compound  case  theory  remark  result
single oxygen vacancy near the interface between (100)-oriented orthorhombic HfO$_2$ and the amorphous SiO$_2$ beneath it  distance to interface 2 = 5.9 Å, in a-SiO$_2$, Si coordination number 2  TASK  one site in one model; the same calculation in HSE06 missed its lab check  transition level above valence band of orthorhombic HfO2 (+2/0) 0.86 eV
single oxygen vacancy near the interface between (100)-oriented orthorhombic HfO$_2$ and the amorphous Al$_2$O$_3$ beneath it  distance to interface 2 = 5.1 Å, in a-Al$_2$O$_3$, Al coordination number 3  TASK  one site in one model; a metastable level in HSE06; the same calculation in HSE06 missed its lab check  transition level above valence band of orthorhombic HfO2 (+1/0) 2.81 eV